Simulation summary

tetragonal Ba1 H4 K1 Na1 in #107 by HSE06 → calculated lowest direct bandgap 4.45 eV
orthorhombic Cl2 F1 Zr1 in #63 by r²SCAN+D4 → net magnetic moment μ 0.00 μB per atom